Calculated properties

| compound | system | theory | remark | O K-edge absorption intensity at the top of peak 1 of 4 (as a cross section) [Mb] | O K-edge absorption cross section at the 2nd of 4 peaks [Mb] | absolute height of the 3rd of 4 oxygen K-edge absorption peaks [Mb] | oxygen K-edge X-ray absorption cross section at peak 4 of 4 [Mb] |
|---|---|---|---|---|---|---|---|
| InGaZnO$_{4}$ (amorphous) | O atom (neighbours Ga at 1.83 Å (which has 4 O), Zn at 1.94 Å (5 O), Zn at 2.05 Å (6 O), In at 2.61 Å (6 O)), pristine, quenched model 7, 1 eV broadening, energies calibrated against the measured ZnO peak | LAK with a full core hole on r2SCAN geometries | not checked against measurements; a learned potential made the glass | 0.85 | 0.87 | 0.71 | 0.36 |